{"compound": "Sr3SiSe", "space_group": "P3m1", "system": "at 4 GPa", "method": "PBE", "lowest optical phonon frequency at Γ (imaginary shown as negative) [cm-1]": 64.91}
{"compound": "Ge4 Si3 Ta1", "space_group": "P-43m", "method": "PBEsol", "lowest optical phonon frequency at Γ (imaginary shown as negative) [cm-1]": 54.14}
{"compound": "Er1 Nb1 S4", "space_group": "I-4m2", "method": "MACE-MPA-0 (machine-learned potential)", "lowest optical phonon frequency at Γ (imaginary shown as negative) [cm-1]": -182.9}
{"compound": "Lu3 Ni4 Sb4 Y1", "space_group": "P-43m", "system": "under 12 GPa pressure", "method": "MACE-MPA-0 (machine-learned potential)", "lowest optical phonon frequency at Γ (imaginary shown as negative) [cm-1]": 92.29}
{"compound": "Al2 Cd1", "space_group": "P-3m1", "method": "r2SCAN", "lowest optical phonon frequency at Γ (imaginary shown as negative) [cm-1]": 65.06}
{"compound": "ordered Hf0.5Ti0.5N", "space_group": "P4/mmm", "method": "MACE-MPA-0 (machine-learned potential)", "lowest optical phonon frequency at Γ (imaginary shown as negative) [cm-1]": 140.2}
{"compound": "O4 Si1 Ti1", "space_group": "C2", "method": "PBEsol", "lowest optical phonon frequency at Γ (imaginary shown as negative) [cm-1]": 29.23}
{"compound": "Sc4InGaN6", "space_group": "Pm", "method": "MACE-MPA-0 (machine-learned potential)", "lowest optical phonon frequency at Γ (imaginary shown as negative) [cm-1]": 93.39}
{"compound": "L12 ScAl3", "space_group": "Pm-3m", "system": "(001)-plane biaxial strain: +1.5%", "method": "r2SCAN", "lowest optical phonon frequency at Γ (imaginary shown as negative) [cm-1]": 227.8}
{"compound": "WC-type NbN", "space_group": "P-6m2", "system": "+1% uniaxial strain along [0001]", "method": "r2SCAN", "lowest optical phonon frequency at Γ (imaginary shown as negative) [cm-1]": 513.4}
{"compound": "SnGeO2", "space_group": "P4/nmm", "system": "+4.5% biaxial strain in the (001) plane, other dimensions held", "method": "rev-vdW-DF2", "lowest optical phonon frequency at Γ (imaginary shown as negative) [cm-1]": -163.2}
{"compound": "Cd1 Se1 Te1 Zn1", "space_group": "P3m1", "system": "under uniaxial strain of +1.6% in the [11-20] direction", "method": "PBEsol", "lowest optical phonon frequency at Γ (imaginary shown as negative) [cm-1]": 36.82}
{"compound": "Al3 Cd1 Ga1 O8 Zn1", "space_group": "R3m", "system": "(0001)-plane biaxial strain: +0.75%", "method": "r2SCAN", "lowest optical phonon frequency at Γ (imaginary shown as negative) [cm-1]": 151.5}
{"compound": "ordered Ge0.75Si0.25", "space_group": "P3m1", "system": "sheared by +1.8% between the [1-100] and [0001] axes", "method": "GFN1-xTB (tight binding)", "lowest optical phonon frequency at Γ (imaginary shown as negative) [cm-1]": 54.39}
{"compound": "LiPd4CuAl2", "space_group": "R-3m", "method": "PET-OMat-S (machine-learned potential)", "lowest optical phonon frequency at Γ (imaginary shown as negative) [cm-1]": 95.18}
{"compound": "As2 B3 P1", "space_group": "Imm2", "method": "PET-MAD-S 1.6 (machine-learned potential)", "lowest optical phonon frequency at Γ (imaginary shown as negative) [cm-1]": 183.8}